DFT results

Within WC, K2Au8Sn3Ge in Fmm2, orthorhombic (remark: doubtful: it includes the strain energy of another functional's geometry) is found to have an excess enthalpy over a mechanical mixture of I4/mcm KAu4Sn2 and I4/mcm KAu4Ge2 of 2.502 meV/atom.